First-principles data

With RPBE//rev-vdW-DF2, we obtain for the reaction AlH(CH3)2* → Al(CH3)2* + H* on Al-terminated RuAl(100) precovered with 11.2 CO per nm² (1.07 nm² cell) (remark: the surface itself rearranges; the layer rearranges into a higher form than its reference, and a lower one may exist; it binds differently on the clean surface) a change in transition-state energy from the clean surface, with both energies relative to the gas of 3.91 eV.

Calculations on the band of the Si-O stretch of OH bonded to Si (mixed with the bend of OH bonded to Si; motion of the slab's own bonds; the lower in wavenumber of 2 such; 3 modes per cell) at the reacting site before the step O-SiMe3* + [AlMe2(OiPr)]2 → O-Al2Me3(OiPr)2* + SiMe4 (earlier: SiMe3(NMe2) binds at O-H and loses NMe2 as HNMe2) on α-cristobalite SiO2(101) with 4.9 single silanols per nm² (1.6 nm² cell) with rev-vdW-DF2 (remark: not checked against measurements) yield an infrared intensity per cell for polarization perpendicular to the surface of 380 km/mol.

Calculations on gaseous Fe(allyl) (name: (allyl)iron) with binary-encounter-Bethe (BEB) theory on G0W0 levels//ωB97X-D3(BJ) (remark: not checked against measurements; a ground state's spin is unsure) yield an electron-impact total ionization cross section (TICS) at 8 eV of 0.314 Å², an electron-impact total ionization cross section (TICS) at 10 eV of 1.12 Å², an electron-impact total ionization cross section (TICS) at 12 eV of 1.87 Å², an electron-impact total ionization cross section (TICS) at 15 eV of 3.25 Å², an electron-impact total ionization cross section (TICS) at 20 eV of 5.68 Å² and an electron-impact total ionization cross section (TICS) at 30 eV of 9.06 Å².

Calculations on tin at the gallium position adjacent to a fluorine interstitial defect (Sn(Ga)–F(i)) in IGZO (InGaZnO4) (P2/m) (no cation disorder, net spin moment per supercell 1 μB in charge state +1 and 0 μB in charge state 0) with DD-r2SCAN + one-dimensional multiphonon theory with HSE06 coupling (remark: one vibration describes it poorly; other routes probably dominate; such values missed their lab check badly, and real capture can be far faster) yield an electron-capture cross section of the +1 charge state at room temperature, direct multiphonon process of 1.1e-16 cm².